First-principles data

third transition state in the aqueous cleavage of the Si-O bond of SiF3-OAl(OH)3⁻ (a cluster model of a silicate of Al) by F⁻, 3 further explicit waters, etchant at 1 mol/L, associative path; at this point: 2 H transfers / ωB97M-V/SMD//B3LYP-D4 (remark: continuum solvation is poor at so high a charge) / Wiberg index of the scissile Si–O bond to the leaving group: 0.54 / IAO partial charge of the central Si: 1.97 e / partial charge on the leaving oxygen from intrinsic atomic orbital analysis: -0.96 e
(0001) face of beta-Si₃N₄ carrying 6.0 NH₂ sites and 6.0 NH sites per nm², band of the antisymmetric Si-N stretch of N bonded to Hf and two Si (one mode per cell) at the reacting site after the step N-HfCl2(NH2)* + NH3 → N-HfCl(NH2)2* + HCl (earlier: HfCl4 binds at N-H and loses Cl as HCl, then NH3 replaces the grafted group's Cl with NH2, releasing HCl), supercell cross-section 1.5 nm² / r2SCAN+rVV10 (remark: the product may have lower forms) / avg. bond length (stretching bonds): 1.689 Å / bond-parallel Cartesian force constant k_∥ between the two bonded atoms: 21.3 eV/Å² / relative contribution of the named vibration to the band: 66 %
gas-phase protolysis Ni(CH2CHCH2)Cp + PH3 → Ni(CH2CHCH2)(PH2) + CpH / PW6B95-D3(BJ)//ωB97X-D3(BJ) (remark: the same calculation in ωB97M-V missed its lab check on transition metals' reaction enthalpies) / reaction enthalpy ΔH_r (298 K): 135.5 kJ/mol
substitutional Zr at a site 2.5 Å below the Cu(110) surface / rev-vdW-DF2 / Δz of Zr from the topmost clean-surface atoms (positive outward): -2.33 Å / off-centre displacement of the zirconium atom: 0.14 Å / distance between Zr and the closest Cu atom: 2.57 Å / AIM atomic charge q_Zr: 1.36 e / maximum host-atom displacement: 0.23 Å
amorphous phase of In-Ga-Zn-O with 4:1:1 cation stoichiometry, O atom (bonded to 3 In and 1 Ga; 3.29 Å from the defect) at interstitial H (charge +1; as a hydroxyl; nearest metals Ga at 2.6 Å, In at 2.6 Å, In at 2.8 Å, In at 3.0 Å and In at 3.3 Å) / HSE06 on r2SCAN geometries (remark: such values missed their lab check; a learned potential made the glass; the structure isn't a minimum in HSE06; includes a lasting rearrangement of the glass) / ¹⁷O NMR quadrupolar coupling parameter C_Q: -2.56 MHz
amorphous HfO2 with 6.7 F per nm², surface Hf atom (bonded to 4 O and 2 F, and to F of the adsorbate; 3.3 Å below the adsorbate-free surface's top heavy atom) beside intact adsorbed MoF6, coverage 0.84 per nm² / PBEsol ΔSCF on r2SCAN+rVV10 geometries (remark: its lab check passed, but had no case like this; one small patch, and a learned potential made the glass; the surface is metastable, as it has a lower form; its calibration, in a metal, may not carry over; a bond of the surface opens; less sure for a transition metal in a compound) / Hf 4f7/2 core-level binding energy (CLBE, from the surface's pre-adsorption vacuum level, aligned to one measured peak): 22.30 eV
cadmium-doped wurtzite ZnS (8.33% of cation sites), zero external stress, random alloy modelled by one Zn₄₄Cd₄S₄₈ SQS / r2SCAN+rVV10 / mass per unit volume: 4.252 g/cm^3 / effective polar phonon frequency perpendicular to c: 276 1/cm / effective polar phonon frequency along c: 272 1/cm
ferroelectric Pca2_1 HfO₂(001) film sandwiched between N-terminated HfN(111) electrodes under short-circuit conditions, 8 cation planes thick, rock-salt HfN strained to fit the film, abrupt single-domain model, polarization counted from cubic fluorite, at the interface that the polarization points toward / r2SCAN+rVV10 (remark: not checked against measurements; the electrode is strained by up to 5.8%; an electrode reconstructed; the film reconstructed here) / surface density of contacts between the film's O and the electrode's Hf: 7.6 per nm² / closest O(film)···Hf(electrode) contact: 2.07 Å / average O(film)–Hf(electrode) bond length: 2.28 Å / surface density of contacts between the film's Hf and the electrode's N: 7.6 per nm² / closest Hf(film)···N(electrode) contact: 2.11 Å / average Hf(film)–N(electrode) bond length: 2.14 Å
H–Si(111) (one Si–H bond per top-layer atom), surface Si atom (bonded to 2 Si, and to O and Cl of the adsorbate; 0.6 Å above the adsorbate-free surface's top heavy atom) beside reacted SOCl2 (split into ClOS (on Si) and Cl (on Si)), surface concentration Γ = 0.87 nm⁻² / r2SCAN ΔSCF on r2SCAN+rVV10 geometries (remark: its lab check passed, but had no case like this; other products may be lower) / Si 2p3/2 core-level binding energy (CLBE, from the surface's pre-adsorption vacuum level, aligned to one measured peak): 105.90 eV / E_B(Si 2p3/2) − E_B(substrate Si 2p3/2): 1.91 eV / initial-state contribution to the Si 2p3/2 core-level shift relative to the substrate peak: 1.47 eV / core-hole screening contribution to the Si 2p3/2 BE shift relative to the substrate signal: 0.44 eV
Mg3CdTe4 (P-43m), interstitial Ti, an ordered alloy / HSE (remark: a lower state may be missing; this method missed its lab check on levels) / E_ZPL (hole capture, initial charge +1): 1.42 eV / E_rel (h⁺ capture at q = +1): 0.29 eV / mean energy of the phonons coupled to hole capture by a centre of charge +1: 24 meV / lower bound on the electron–phonon coupling strength (Huang–Rhys S) for hole capture at defect charge +1: 12.3 / crossing-point barrier for nonradiative multiphonon hole capture by the center in charge state +1: 1.09 eV / photoluminescence peak energy for radiative recombination of a valence-band hole with the defect in charge state +1: 1.13 eV
acid hydrolysis of the In–Sb bond in the InSb cluster model In(OH)₂(H₂O)-SbH₂ by aqueous H₃O⁺, with 3 extra water molecules treated explicitly, 1 mol L⁻¹ etchant, via hydrolysis / r2SCAN-D4/SMD//B3LYP-D4 (remark: this method missed its lab check; includes the metal's uptake of water; the metal may hold too few waters) / Gibbs free energy of association of the separated reactants into the reactant complex at 25 °C: -46.2 kJ/mol / ΔG(intermediate) vs. separated reactants (bond intact, no new ligand on the metal except H2O, 25 °C): 28.5 kJ/mol / Gibbs free energy of TS2 (In–Sb bond cleavage) relative to the separated reactants at 25 °C: 43.4 kJ/mol / ΔG of the product complex vs. separated reactants (25 °C): 19.2 kJ/mol
CuAu-I Ga₀.₅Al₀.₅As, Pd_Ga center, atomically ordered alloy / r²SCAN (remark: the spin is unsure) / N_unpaired (q = -2): 1 / local magnetic moment on the Pd atom in charge state -2, within its PAW sphere: 0.37 μB
rhombohedral lanthanum aluminate (#167), Ta_Al center / DD-RSH-CAM (remark: spin-orbit coupling matters here, and is left out; less sure for a partly filled d or f shell; r2SCAN misplaces the host's 4f levels; a charge may not be stable; the host's gap may be too wide) / E(0/−1) - E_VBM: 6.34 eV / E_CBM - E(0/−1): 0.08 eV
AbA BcB-stacked Janus bilayer MoSSe (S-Mo-Se/Se-Mo-S), under a normal load of 1 GPa, stacking sequence read from the bottom, uppercase = anion / LDA (remark: not checked against measurements) / E_VBM − E_vac (top side): -6.018 eV / E_CBM w.r.t. the vacuum above the top surface: -4.817 eV
chemisorbed atomic O on an Ru(101̄5) surface carrying 1.2 × 10¹⁴ cyclohexa-1,3-diene molecules per cm², 1.69 nm² cell, chd: 1,3-cyclohexadiene / r2SCAN+rVV10//rev-vdW-DF2 (remark: the same calculation in rev-vdW-DF2 missed its lab check on clean surfaces) / E_form using H₂O gas and H₂ gas as references: -0.88 eV
surface step Ir(COD)* + O* → Ir* + cyclo[CH(O)CH₂CH₂CHCHCH₂CH₂CH]* on Ir(100), cod: 1,5-cyclooctadiene / harmonic transition-state theory on optB88-vdW//rev-vdW-DF2 (remark: the same calculation in rev-vdW-DF2 missed its lab check on barriers; only an estimate, as no saddle converged) / log₁₀(k_1/s⁻¹), forward step, per site with θ = 1 for each adsorbed reactant, T = 200 °C: -13.9 / log₁₀(k_1/s⁻¹), forward step, per site with θ = 1 for each adsorbed reactant, T = 300 °C: -9.3 / log₁₀(k_1/s⁻¹), forward step, per site with θ = 1 for each adsorbed reactant, T = 400 °C: -6.2 / log10(k_rev/s⁻¹) at 300 °C, per site at unit coverages: 1.3